| formula | case | method | remark | result |
|---|---|---|---|---|
| clean TiN(100) surface | surface Ti atom (bonded to 5 N, and to O of the adsorbate; 0.1 Å below the adsorbate-free surface's top heavy atom; one of 3 alike) beside intact adsorbed Si(nPr)(OMe)3, coverage 0.56 per nm² | PBEsol ΔSCF on r²SCAN+rVV10 geometries | its lab check passed, but had no case like this; its calibration, in a metal, may not carry over | core-level Ti 2p3/2 binding energy (from the Fermi level, calibrated to one measured line) 454.89 eV |
| TiO₂(110) (rutile, clean surface) | surface Ti atom (bonded to 5 O, and to O of the adsorbate; 1.3 Å below the adsorbate-free surface's top heavy atom; one of 2 alike) beside reacted HCOOH (split into CHO2 (on Ti) and H (on O)), coverage 0.87 per nm² | PBEsol ΔSCF on r²SCAN+rVV10 geometries | its calibration, in a metal, may not carry over; other products may be lower; less sure, as electrons probably drifted into a level that the hole pulls down; less sure for a transition metal in a compound | core-level Ti 2p3/2 binding energy (from the vacuum level of the adsorbate-free surface, calibrated to one measured line) 463.49 eV |